First-principles data

An ordered monolayer of the carboxylic acid C9H18O2 (R-COOH → RCOO* + H*, R = octyl, H* on a surface anion) on clean (101) facet of anatase-phase TiO2 (Γ = 5.17 molecules nm⁻², 2/cell) was studied in BEEF-vdW on rev-vdW-DF2 geometries (remark: not checked against measurements), where its per-molecule reaction energy ΔEr (from the uncoated surface and gaseous reactant, ΔEr < 0 favorable) equals -1.38 eV.

An ordered monolayer of the carboxylic acid C12H22O2 (R-COOH → RCOO* + H*, R = undec-10-enyl, H* on a surface anion) on clean alpha-Al2O3 (0001) (Γ = 5.11 molecules nm⁻², 1/cell) was studied in rev-vdW-DF2 (remark: not checked against measurements), where its per-molecule reaction energy ΔEr (from the uncoated surface and gaseous reactant, ΔEr < 0 favorable) equals -2.95 eV and its area-normalized reaction energy with respect to the uncoated substrate and the vapor (negative values favorable) equals -15.1 eV/nm².

Within BEEF-vdW on rev-vdW-DF2 geometries, an ordered monolayer of the alkyne C6H10 (R-C≡CH → RCC* + ½ H2, R = butyl) on bare W(110) (4.04 molecules per nm², 2 per cell) (remark: not checked against measurements) is found to have a per-molecule reaction energy ΔEr (from the uncoated surface and gaseous reactant, ΔEr < 0 favorable) of -3.49 eV and a work function of the unfunctionalized surface of 5.07 eV.

Within r²SCAN+rVV10 on rev-vdW-DF2 geometries, an ordered monolayer of the thiol C6H6S (R-SH → RS* + H*, R = phenyl, H* on a surface anion) on bare monoclinic WO3(001) (1.84 molecules per nm², 1 per cell) (remark: not checked against measurements; protons moved, so the layer isn't quite the equation's product) is found to have a per-molecule reaction energy ΔEr (from the uncoated surface and gaseous reactant, ΔEr < 0 favorable) of -1.12 eV.

An ordered monolayer of the thiol C8H18S (R-SH → RS* + ½ H2, R = octyl) on unmodified rhodium (111) (Γ = 4.02 molecules nm⁻², 1/cell) was studied in r²SCAN+rVV10 on rev-vdW-DF2 geometries (remark: not checked against measurements), where its per-molecule reaction energy ΔEr (from the uncoated surface and gaseous reactant, ΔEr < 0 favorable) equals -2.83 eV and its work function of the unfunctionalized surface equals 5.24 eV.

Within optB88-vdW on rev-vdW-DF2 geometries, an ordered monolayer of the thiol C12H10S (R-SH → RS* + ½ H2, R = biphenyl-4-yl) on uncoated TiN(100) substrate (Γ = 3.74 molecules nm⁻², 1/cell) (remark: not checked against measurements) is found to have a per-molecule reaction energy ΔEr (from the uncoated surface and gaseous reactant, ΔEr < 0 favorable) of -2.23 eV.

Within optB88-vdW on rev-vdW-DF2 geometries, an ordered monolayer of the thiol C18H38S (R-SH → RS* + H*, R = octadecyl, H* on a surface anion) on HfO2(-111) (monoclinic, clean surface) (Γ = 2.29 molecules nm⁻², 1/cell) (remark: not checked against measurements) is found to have a per-molecule reaction energy ΔEr (from the uncoated surface and gaseous reactant, ΔEr < 0 favorable) of -3.63 eV.

Within BEEF-vdW on rev-vdW-DF2 geometries, an ordered monolayer of the aminosilane C14H16F17NSi (O-H* + R-SiMe2(NMe2) → O-SiMe2R* + HNMe2, R = 1H,1H,2H,2H-perfluorodecyl) on SiO2(0001) (α-quartz, 9.7 geminal SiOH/nm²) (Γ = 1.95 molecules nm⁻², 2/cell) (remark: not checked against measurements) is found to have a per-molecule reaction energy ΔEr (from the uncoated surface and gaseous reactant, ΔEr < 0 favorable) of -1.30 eV.

Within optB88-vdW on rev-vdW-DF2 geometries, an ordered monolayer of the phosphonic acid C11H25O3P (R-PO(OH)2 → RPO3H* + ½ H2, R = undecyl) on unmodified ruthenium (0001) (Γ = 3.17 molecules nm⁻², 1/cell) (remark: not checked against measurements) is found to have a per-molecule reaction energy ΔEr (from the uncoated surface and gaseous reactant, ΔEr < 0 favorable) of -3.20 eV.

An ordered monolayer of the carboxylic acid C9H18O2 (R-COOH → RCOO* + H*, R = octyl, H* on a surface anion) on bare monoclinic ZrO2(-111) (2.25 molecules per nm², 1 per cell) was studied in r²SCAN+rVV10 on rev-vdW-DF2 geometries (remark: not checked against measurements), where its per-molecule reaction energy ΔEr (from the uncoated surface and gaseous reactant, ΔEr < 0 favorable) equals -3.29 eV.

An ordered monolayer of the alkyne C10H18 (Si-H* + R-C≡CH → Si-CH=CHR*, R = octyl) on Si(100)-(2×1), with one H on each dimer atom (3.38 molecules per nm², 2 per cell) was studied in r²SCAN+rVV10 on rev-vdW-DF2 geometries (remark: not checked against measurements), where its per-molecule reaction energy ΔEr (from the uncoated surface and gaseous reactant, ΔEr < 0 favorable) equals -2.70 eV.

Within optB88-vdW on rev-vdW-DF2 geometries, an ordered monolayer of the thiol C6H5F9S (R-SH → RS* + ½ H2, R = 1H,1H,2H,2H-perfluorohexyl) on unmodified molybdenum (110) (Γ = 2.38 molecules nm⁻², 1/cell) (remark: not checked against measurements) is found to have a per-molecule reaction energy ΔEr (from the uncoated surface and gaseous reactant, ΔEr < 0 favorable) of -3.08 eV.

An ordered monolayer of the carboxylic acid C9H18O2 (R-COOH → RCOO* + ½ H2, R = octyl) on bare Cu(100) (4.51 molecules per nm², 2 per cell) was studied in BEEF-vdW on rev-vdW-DF2 geometries (remark: not checked against measurements), where its per-molecule reaction energy ΔEr (from the uncoated surface and gaseous reactant, ΔEr < 0 favorable) equals -1.14 eV and its work function of the unfunctionalized surface equals 4.73 eV.

An ordered monolayer of the thiol C12H10S (R-SH → RS* + ½ H2, R = biphenyl-4-yl) on unmodified silver (111) (Γ = 3.47 molecules nm⁻², 1/cell) was studied in optB88-vdW on rev-vdW-DF2 geometries (remark: not checked against measurements; without the metal adatoms that real thiolates bind), where its per-molecule reaction energy ΔEr (from the uncoated surface and gaseous reactant, ΔEr < 0 favorable) equals -1.68 eV.

An ordered monolayer of the sulfonic acid C12H26O3S (R-SO3H → RSO3* + ½ H2, R = dodecyl) on unmodified cobalt (0001) (Γ = 3.81 molecules nm⁻², 1/cell) was studied in rev-vdW-DF2 (remark: not checked against measurements), where its per-molecule reaction energy ΔEr (from the uncoated surface and gaseous reactant, ΔEr < 0 favorable) equals -2.14 eV, its area-normalized reaction energy with respect to the uncoated substrate and the vapor (negative values favorable) equals -8.1 eV/nm² and its work function of the unfunctionalized surface equals 5.22 eV.

Within optB88-vdW on rev-vdW-DF2 geometries, an ordered monolayer of the phosphonic acid C18H39O3P (R-PO(OH)2 → RPO3H* + ½ H2, R = octadecyl) on unmodified gold (111) (Γ = 4.58 molecules nm⁻², 1/cell) (remark: not checked against measurements; without the herringbone reconstruction) is found to have a per-molecule reaction energy ΔEr (from the uncoated surface and gaseous reactant, ΔEr < 0 favorable) of -2.65 eV.

Within optB88-vdW on rev-vdW-DF2 geometries, an ordered monolayer of the aminosilane C10H17NSi (O-H* + R-SiMe2(NMe2) → O-SiMe2R* + HNMe2, R = phenyl) on β-Si3N4(0001) terminated with 6.0 OH nm⁻² and 6.0 NH nm⁻² (Γ = 2 molecules nm⁻², 1/cell) (remark: not checked against measurements) is found to have a per-molecule reaction energy ΔEr (from the uncoated surface and gaseous reactant, ΔEr < 0 favorable) of -1.41 eV.